Computed values

compound & theory & solute misfit volume [Å³] \\
\hline
Ti in Al at 550 K & r2SCAN & 0.867 \\
vanadium in aluminum at 650 K & r2SCAN & -3.06 \\
Mo in Al at 550 K & r2SCAN & -2.62 \\